{"formula": "aqueous cleavage of the Si-O bond of Si(OH)2-O in the ring Si(OH)2O(SiH2O) (a cluster model of strained SiO2) by OH⁻ with N(CH3)4⁺", "case": "microsolvated by 3 additional H2O, c(preassociated etchant) = 1 mol/L, associative path", "xc": "PBE0-D3(BJ)/SMD//B3LYP-D4", "remark": "this method missed its lab check; the change with temperature is unreliable", "log10 of the Eyring rate per bond in s⁻¹ (80 °C, 1 mol/L of preassociated etchant)": 7.3}
{"formula": "Si-Si bond cleavage by aqueous HF2⁻ in the Si(OSiH3)(SiH3)2-SiH3 cluster model of silicon beneath its native oxide", "case": "3 additional explicit H₂O, etchant at 1 mol L⁻¹, associative reaction path", "xc": "ωB97M-V/C-PCM//B3LYP-D4", "remark": "this method missed its lab check; the change with temperature is unreliable", "log10 of the Eyring rate per bond in s⁻¹ (80 °C, 1 mol/L of etchant)": -0.2}
{"formula": "the aqueous cleavage of the Ge-O bond of GeH(SiH3)2-OH (a cluster model of SiGe) by HF with H3O⁺", "case": "3 further explicit waters, etchant at 1 mol/L, its parts already together, associative path", "xc": "LC-ωPBE-D3(BJ)/SMD//B3LYP-D4", "remark": "this method missed its lab check; the change with temperature is unreliable; rough, as its top isn't a saddle", "log10 of the Eyring rate per bond in s⁻¹ (80 °C, 1 mol/L of preassociated etchant)": 9.4}
{"formula": "acidic Hf–N hydrolysis of HfF3-NH2 (oxidized Hf nitride surface cluster) with H3O⁺(aq)", "case": "with 3 extra water molecules treated explicitly, 1 mol L⁻¹ etchant, via hydrolysis", "xc": "DLPNO-CCSD(T)/CBS//B3LYP-D4 plus ωB97M-V/SMD solvation", "remark": "this method missed its lab check; the change with temperature is unreliable; the metal has fewer neighbors than in many solids, so may react far more easily than its film; the metal may hold too few waters; ωB97M-V's barriers on metals are below measured ones", "log10 of the Eyring rate per bond in s⁻¹ (80 °C, 1 mol/L of etchant)": 5.8, "log10 of the Eyring rate per bond in s⁻¹ (160 °C, 1 mol/L of etchant)": 7.2}
{"formula": "NH3-promoted Si–N hydrolysis of the silicon nitride model cluster Si(NH2)F2-N(SiH3)2 in water", "case": "3 additional explicit H₂O, etchant at 1 mol L⁻¹, associative reaction path", "xc": "ωB97M-V/C-PCM//B3LYP-D4", "remark": "this method missed its lab check; the change with temperature is unreliable; ωB97M-V's Si-N barriers are far below those from measured etch rates", "log10 of the Eyring rate per bond in s⁻¹ (80 °C, 1 mol/L of etchant)": 5.3}
{"formula": "Si-N bond-breaking step in wet etching of SiCN (modeled by the Si(NH2)3-N(CH3)SiH3 cluster) by liquid water", "case": "pure water, 3 explicit water molecules added, via the associative pathway", "xc": "PBE0-D3(BJ)/SMD//B3LYP-D4", "remark": "this method missed its lab check; the change with temperature is unreliable; ωB97M-V's Si-N barriers are far below those from measured etch rates", "log10 of the Eyring rate per bond in s⁻¹ (80 °C, in pure water)": 0.0}
{"formula": "HCl-induced Sn–N bond rupture in the oxidized tin nitride surface model Sn(OH)3-NHSn(OH)3 under aqueous conditions", "case": "1 M pre-complexed etchant, +3 explicit H2O, new metal-ligand bond forms first", "xc": "r2SCAN-D4/SMD//B3LYP-D4", "remark": "this method missed its lab check; the change with temperature is unreliable; the metal has fewer neighbors than in many solids, so may react far more easily than its film; the metal may hold too few waters; ωB97M-V's barriers on metals are below measured ones; forms with a further bridge, which can be much lower, were left out", "log10 of the Eyring rate per bond in s⁻¹ (80 °C, 1 mol/L of preassociated etchant)": 1.7}
{"formula": "the aqueous cleavage of the Ge-Ge bond of GeH2(GeH3)-GeH3 (a cluster model of germanium) by HF", "case": "6 further explicit waters, etchant at 1 mol/L, direct path with no adduct", "xc": "r2SCAN-D4/SMD//B3LYP-D4", "remark": "this method missed its lab check; the change with temperature is unreliable; ωB97M-V's barriers for Ge and SiGe are far above those from measured etch rates", "log10 of the Eyring rate per bond in s⁻¹ (80 °C, 1 mol/L of etchant)": -11.0}
{"formula": "aqueous cleavage of the Si-O bond of Si(OH)3-OPO(OH)2 (a cluster model of phosphosilicate glass) by HF with HCl", "case": "microsolvated by 3 additional H2O, c(preassociated etchant) = 1 mol/L, associative path", "xc": "LC-ωPBE-D3(BJ)/SMD//B3LYP-D4", "remark": "this method missed its lab check; the change with temperature is unreliable", "log10 of the Eyring rate per bond in s⁻¹ (80 °C, 1 mol/L of preassociated etchant)": 6.1}
{"formula": "the aqueous cleavage of the Ga-N bond of GaCl2(H2O)-NHGa(OH)2(H2O) (a cluster model of GaN) by HF2⁻", "case": "3 further explicit waters, etchant at 1 mol/L, a path on which the metal first binds the new group", "xc": "ωB97M-V/C-PCM//B3LYP-D4", "remark": "this method missed its lab check; the change with temperature is unreliable; the metal has fewer neighbors than in many solids, so may react far more easily than its film; the metal may hold too few waters; ωB97M-V's barriers on metals are below measured ones; forms with a further bridge, which can be much lower, were left out", "log10 of the Eyring rate per bond in s⁻¹ (80 °C, 1 mol/L of etchant)": 6.7}
{"formula": "Si-O bond-breaking step in wet etching of SiO2 (modeled by the SiF3-OSi(OH)3 cluster) by liquid water", "case": "pure water, 4 explicit water molecules added, via the associative pathway", "xc": "LC-ωPBE-D3(BJ)/SMD//B3LYP-D4", "remark": "this method missed its lab check; the change with temperature is unreliable", "log10 of the Eyring rate per bond in s⁻¹ (80 °C, in pure water)": 5.3, "log10 of the Eyring rate per bond in s⁻¹ (160 °C, in pure water)": 4.9}
{"formula": "the aqueous oxidation of the Si-Ge bond of Si(GeH3)3-GeH3 (a cluster model of SiGe) by H2O2 with NH3", "case": "3 further explicit waters, etchant at 1 mol/L, its parts already together, multistep oxidation", "xc": "r2SCAN-D4/SMD//B3LYP-D4", "remark": "this method missed its lab check; the change with temperature is unreliable; ωB97M-V's barriers for Ge and SiGe are far above those from measured etch rates", "log10 of the Eyring rate per bond in s⁻¹ (80 °C, 1 mol/L of preassociated etchant)": 2.1}
{"formula": "HCl-induced Hf–N bond rupture in the oxidized hafnium nitride surface model HfF3-NH2 under aqueous conditions", "case": "1 M pre-complexed etchant, +3 explicit H2O, new metal-ligand bond forms first", "xc": "PBE0-D3(BJ)/SMD//B3LYP-D4", "remark": "this method missed its lab check; the change with temperature is unreliable; the metal has fewer neighbors than in many solids, so may react far more easily than its film; the metal may hold too few waters; ωB97M-V's barriers on metals are below measured ones", "log10 of the Eyring rate per bond in s⁻¹ (80 °C, 1 mol/L of preassociated etchant)": 5.3}
{"formula": "the aqueous cleavage of the Si-Si bond of SiH(SiH3)2-SiH3 (a cluster model of silicon) by water", "case": "4 further explicit waters, in pure water, direct path with no adduct", "xc": "ωB97M-V/C-PCM//B3LYP-D4", "remark": "this method missed its lab check; the change with temperature is unreliable", "log10 of the Eyring rate per bond in s⁻¹ (80 °C, in pure water)": -12.3, "log10 of the Eyring rate per bond in s⁻¹ (160 °C, in pure water)": -9.3}
{"formula": "the aqueous cleavage of the Ge-Sn bond of GeH2(OH)-SnH3 (a cluster model of GeSn) by F⁻", "case": "3 further explicit waters, etchant at 1 mol/L, direct path with no adduct", "xc": "LC-ωPBE-D3(BJ)/SMD//B3LYP-D4", "remark": "this method missed its lab check", "log10 of the Eyring rate per bond in s⁻¹ (25 °C, 1 mol/L of etchant)": -10.8}
{"formula": "oxidation of the Ge–Si bond in SiGe (modeled by the cluster GeH2(OH)-SiH3) by H2O2 combined with NH3 in aqueous solution", "case": "3 more explicit waters, c(etchant) = 1 mol/L, etchant preassembled, oxidation in multiple steps", "xc": "PBE0-D3(BJ)/SMD//B3LYP-D4", "remark": "this method missed its lab check; the change with temperature is unreliable; ωB97M-V's barriers for Ge and SiGe are far above those from measured etch rates", "log10 of the Eyring rate per bond in s⁻¹ (80 °C, 1 mol/L of preassociated etchant)": 2.1}
{"formula": "oxidation of the Si-H bond of SiH(GeH3)2-H (SiGe cluster model) by H2O2(aq) with HCl(aq)", "case": "one-step oxidation mechanism, with 3 additional explicit waters, etchant as a preformed complex at 1 M", "xc": "r2SCAN-D4/SMD//B3LYP-D4", "remark": "this method missed its lab check; the change with temperature is unreliable", "log10 of the Eyring rate per bond in s⁻¹ (80 °C, 1 mol/L of preassociated etchant)": -1.3}
{"formula": "Si(SiH3)3-H + HO2⁻ reaction (aqueous Si-H oxidation, cluster model of Si)", "case": "multi-step oxidation in 1 M etchant, no added explicit water molecules", "xc": "DLPNO-CCSD(T)/CBS//B3LYP-D4 plus ωB97M-V/SMD solvation", "remark": "this method missed its lab check; the change with temperature is unreliable; B3LYP-D4 and ωB97M-V disagree, so the saddle may be misplaced; with so few waters the barrier may be far off", "log10 of the Eyring rate per bond in s⁻¹ (80 °C, 1 mol/L of etchant)": 4.8}
{"formula": "the aqueous cleavage of the Sb-O bond of Sb(OH)2-OSb(OH)2 (a cluster model of the native oxide of a III-V compound of Sb) by acid hydrolysis with H3O⁺", "case": "3 further explicit waters, etchant at 1 mol/L, associative path", "xc": "ωB97M-V/C-PCM//B3LYP-D4", "remark": "this method missed its lab check; the change with temperature is unreliable; probably too high, as the hydronium must stay beside the bond", "log10 of the Eyring rate per bond in s⁻¹ (80 °C, 1 mol/L of etchant)": 5.0, "log10 of the Eyring rate per bond in s⁻¹ (160 °C, 1 mol/L of etchant)": 4.7}
{"formula": "wet chemical oxidation of the Ge-Si bond in SiGe (cluster model GeHF2-SiH3) by aqueous H2O2", "case": "3 extra explicit H2O, [etchant] = 1 M, multistep oxidation pathway", "xc": "ωB97M-V/C-PCM//B3LYP-D4", "remark": "this method missed its lab check; the change with temperature is unreliable; ωB97M-V's barriers for Ge and SiGe are far above those from measured etch rates", "log10 of the Eyring rate per bond in s⁻¹ (80 °C, 1 mol/L of etchant)": -0.1}
{"formula": "neutral hydrolysis of the Hf–N bond of Hf(OH)3-NH2 (a model cluster for the oxidized hafnium nitride surface) in water", "case": "+3 explicit H2O, pure H2O, hydrolysis", "xc": "LC-ωPBE-D3(BJ)/SMD//B3LYP-D4", "remark": "this method missed its lab check; the change with temperature is unreliable; the metal has fewer neighbors than in many solids, so may react far more easily than its film; the metal may hold too few waters; ωB97M-V's barriers on metals are below measured ones", "log10 of the Eyring rate per bond in s⁻¹ (80 °C, in pure water)": 4.9, "log10 of the Eyring rate per bond in s⁻¹ (160 °C, in pure water)": 6.4}
{"formula": "Ge–N bond cleavage in GeF3-NH2 (a cluster model of an oxidized germanium nitride surface) by OH⁻ in aqueous solution", "case": "3 additional explicit H₂O, etchant at 1 mol L⁻¹, associative reaction path", "xc": "PBE0-D3(BJ)/SMD//B3LYP-D4", "remark": "this method missed its lab check; the change with temperature is unreliable", "log10 of the Eyring rate per bond in s⁻¹ (80 °C, 1 mol/L of etchant)": 6.0}
{"formula": "acidic Hf–N hydrolysis of Hf(OH)3-NHHf(OH)3 (oxidized Hf nitride surface cluster) with H3O⁺(aq)", "case": "with 3 extra water molecules treated explicitly, 1 mol L⁻¹ etchant, via hydrolysis", "xc": "PBE0-D3(BJ)/SMD//B3LYP-D4", "remark": "this method missed its lab check; the change with temperature is unreliable; the vibrations don't confirm a saddle; the metal has fewer neighbors than in many solids, so may react far more easily than its film; the metal may hold too few waters; ωB97M-V's barriers on metals are below measured ones; forms with a further bridge, which can be much lower, were left out", "log10 of the Eyring rate per bond in s⁻¹ (80 °C, 1 mol/L of etchant)": 5.5, "log10 of the Eyring rate per bond in s⁻¹ (160 °C, 1 mol/L of etchant)": 7.0}
{"formula": "wet-etch step in which HF and H3O⁺ in water jointly break the Ge-O bond of the SiGe cluster model Ge(SiH3)3-OH", "case": "microsolvated by 3 additional H2O, c(preassociated etchant) = 1 mol/L, associative path", "xc": "ωB97M-V/C-PCM//B3LYP-D4", "remark": "this method missed its lab check; the change with temperature is unreliable; rough, as its top isn't a saddle", "log10 of the Eyring rate per bond in s⁻¹ (80 °C, 1 mol/L of preassociated etchant)": 7.1}